Relaxed structures from a DFT study of the aqueous cleavage of the Y-O bond of Y(OH)2(H2O)-OSi(OH)3 (a cluster model of a silicate of Y) by H2O2 (keeping its O-O bond); 3 further explicit waters

They can include metastable forms and fragments. Learned potentials proposed many of the starting structures.

The reactants' complex (15 H, 12 O, 1 Si and 1 Y atoms, singlet), relaxed in B3LYP-D4 in a continuum of water:
29
pbc="F F F"
O -2.058 -1.283 1.704
Si -2.094 0.172 0.901
O -3.003 0.078 -0.465
O -2.905 1.174 1.933
O -0.579 0.567 0.594
Y 1.495 -0.324 0.374
O 0.562 -1.817 2.08
O 0.418 -1.738 -1.216
O 2.095 1.14 2.184
O 0.173 2.037 -2.229
O -0.374 2.661 -1.043
O 2.25 1.057 -1.175
O 3.226 -1.575 0.564
O -1.297 -0.182 -2.583
H -2.871 -1.642 2.088
H -2.488 -0.053 -1.299
H -3.232 2.014 1.579
H -0.425 -1.804 2.064
H 0.971 -2.29 -1.789
H 1.607 1.974 2.28
H 3.03 1.365 2.32
H 1.082 1.664 -1.885
H -0.483 1.886 -0.412
H 0.825 -2.749 2.044
H 3.025 0.928 -1.737
H 3.596 -2.352 0.997
H -0.781 0.672 -2.555
H -1.551 -0.323 -3.507
H -0.216 -1.257 -1.812

An intermediate (15 H, 12 O, 1 Si and 1 Y atoms, singlet), relaxed in B3LYP-D4 in a continuum of water:
29
pbc="F F F"
O -0.01 -1.468 -2.383
Si -1.321 -1.288 -1.407
O -2.652 -1.109 -2.362
O -1.604 -2.691 -0.55
O -1.08 -0.15 -0.316
Y 0.752 0.163 0.993
O -0.709 1.289 2.553
O -0.005 -2.04 1.613
O 0.795 2.386 0.063
O 2.673 0.965 2.231
O 2.214 -0.391 2.594
O 1.91 -0.523 -0.797
O 2.128 1.721 -2.173
O -2.918 1.188 1.033
H -0.833 0.886 3.426
H -2.638 -0.401 -3.023
H -1.613 -3.535 -1.026
H -1.613 1.345 2.137
H -0.58 -2.485 0.948
H 1.226 2.313 -0.832
H -0.078 2.779 -0.09
H 3.513 0.81 1.763
H -3.128 2.014 0.572
H 0.821 -1.178 -1.898
H 2.726 -1.034 -0.699
H 0.632 -2.703 1.92
H 2.11 0.812 -1.742
H 1.583 1.638 -2.97
H -2.306 0.685 0.42

An intermediate (15 H, 12 O, 1 Si and 1 Y atoms, singlet), relaxed in B3LYP-D4 in a continuum of water:
29
pbc="F F F"
O -0.912 -0.928 -3.948
Si -0.303 -0.057 -2.688
O -1.23 1.284 -2.492
O 1.24 0.365 -3.163
O -0.125 -0.857 -1.314
Y 0.372 0.098 0.657
O -0.875 -1.624 1.796
O 2.263 0.925 -0.64
O 1.201 1.277 2.581
O -1.534 1.214 0.852
O -0.61 1.962 -0.05
O 2.122 -1.505 1.237
O -1.764 -2.788 -0.458
O -1.097 2.572 3.036
H -1.202 -2.088 -0.896
H 1.895 -2.444 1.322
H 1.337 0.975 -3.909
H -1.306 -2.168 1.081
H -1.085 1.655 -1.555
H 1.584 0.787 3.325
H 0.434 1.801 2.944
H -1.644 2.229 3.758
H 2.093 0.815 -1.605
H -1.859 -1.127 -3.946
H 2.951 -1.48 0.732
H -2.679 -2.559 -0.68
H 2.477 1.863 -0.518
H -0.36 -2.25 2.33
H -1.381 2.053 2.209

An intermediate (15 H, 12 O, 1 Si and 1 Y atoms, singlet), relaxed in B3LYP-D4 in a continuum of water:
29
pbc="F F F"
O 0.543 -3.682 0.855
Si -0.308 -2.451 0.152
O -1.747 -2.281 0.951
O -0.559 -3.05 -1.358
O 0.464 -1.042 0.16
Y -0.205 1.072 0.109
O 1.574 1.581 -1.475
O -0.658 3.429 0.453
O -1.379 1.083 -1.754
O -1.292 0.829 2.276
O -2.118 0.394 1.136
O 1.708 1.74 1.459
O -1.918 -1.244 -2.841
O 2.812 -0.715 1.393
H -1.058 0 2.734
H 2.267 0.921 1.544
H -1.066 -2.434 -1.951
H 1.519 1.169 -2.351
H -2.002 -1.326 1.07
H -1.106 1.657 -2.482
H -1.735 -0.339 -2.421
H 1.982 -0.95 0.89
H -1.227 3.898 -0.177
H -2.875 -1.371 -2.768
H 1.509 2.023 2.365
H 0.78 -3.575 1.788
H 0.064 4.042 0.664
H 2.492 1.459 -1.185
H 3.539 -0.836 0.764

The products' complex (15 H, 12 O, 1 Si and 1 Y atoms, singlet), relaxed in B3LYP-D4 in a continuum of water:
29
pbc="F F F"
O -0.554 -0.972 -2.126
Si -1.904 -1.168 -1.209
O -2.965 -1.814 -2.302
O -1.583 -2.313 -0.022
O -2.401 0.138 -0.452
Y 1.013 0.755 1.253
O -1.267 0.729 1.734
O 0.647 -1.598 1.497
O 0.503 2.857 0.309
O 2.657 1.935 2.511
O 2.667 0.468 2.687
O 1.513 0.136 -0.79
O -1.58 2.5 -1.276
O 2.515 -2.305 -0.383
H -1.564 0.129 2.435
H -3.88 -1.933 -2.007
H -1.353 -3.202 -0.333
H -1.795 0.469 0.875
H -0.191 -1.884 1.058
H -0.285 2.789 -0.314
H 0.326 3.607 0.898
H 3.472 2.119 2.008
H 3.443 -2.261 -0.11
H 0.224 -0.552 -1.658
H 1.942 0.772 -1.381
H 1.359 -2.043 0.972
H -1.317 2.431 -2.207
H -1.911 1.581 -1.023
H 2.27 -1.371 -0.644

The products' complex (15 H, 12 O, 1 Si and 1 Y atoms, singlet), relaxed in B3LYP-D4 in a continuum of water:
29
pbc="F F F"
O -0.186 -1.414 -2.473
Si -1.58 -1.663 -1.646
O -2.525 -2.432 -2.769
O -1.269 -2.748 -0.393
O -2.216 -0.371 -0.977
Y 1.088 0.43 1.05
O -1.272 0.365 1.266
O 0.646 -1.889 1.366
O 0.502 2.556 0.128
O 3.278 1.312 1.504
O 3.039 -0.055 2.012
O 1.565 -0.108 -1.031
O -1.39 2.036 -1.682
O 0.691 1.55 3.183
H -1.629 -0.184 1.98
H -3.441 -2.615 -2.517
H -0.989 -3.637 -0.664
H -1.711 0.035 0.392
H -0.056 -2.252 0.765
H 1.217 3.067 -0.28
H -0.188 2.421 -0.588
H 3.899 1.179 0.765
H 1.445 1.921 3.668
H 0.517 -0.91 -1.943
H 1.902 0.597 -1.6
H 1.402 -2.49 1.289
H -1.708 1.101 -1.476
H -1.017 1.984 -2.575
H -0.013 2.216 3.245
